Simulation summary

compound & case & method & remark & NN distance around Ga [Å] \\
\hline
gallium interstitial in amorphous LaAlO$_{3}$ & in the 0 charge state, mean over the most stable site of each cell & r2SCAN meta-GGA & this method missed its lab check; a learned potential made the glass; charge or spin leaves the guest in some cells & 1.96 \\
single Ga interstitial in amorphous SiO$_{2}$ containing one OH group for every six Si atoms & in the 0 charge state, mean over the most stable site of each cell & r2SCAN meta-GGA & this method missed its lab check; the glass is a bond-switching model & 1.58 \\
gallium interstitial in amorphous La$_{2}$Si$_{2}$O$_{7}$ & in the +3 charge state, mean over the most stable site of each cell & r2SCAN meta-GGA & this method missed its lab check; a learned potential made the glass & 1.80 \\